We ran r2SCAN+rVV10 on a gain peak (mostly the O-H stretch of OH bonded to Ga and Hf) in the infrared difference spectrum (after less before, reacting groups only, field normal to the surface, 20 cm-1 line width) of the step Hf-O-H* + GaMe3 → Hf-O-GaMe2* + CH4 (earlier: HfCl4 binds at O-H and loses Cl as HCl, then H2O replaces the grafted group's Cl with OH, releasing HCl (three times)) on (101) surface of α-cristobalite SiO<sub>2</sub> with 4.9 Q³ silanols/nm² (in-plane cell area of 1.6 nm²) (remark: not checked against measurements; the product may have lower forms) and found that its infrared intensity gained (per cell, as that of one line of the same height) is 48 km/mol.